Simulation summary

LDA gives the (11-20) surface of EuGe2-type CaSi2 [P-3m1] (11.6 Å film) (remark: doubtful: it includes the strain energy of another functional's geometry) a surface energy γ of 1.01 J/m^2.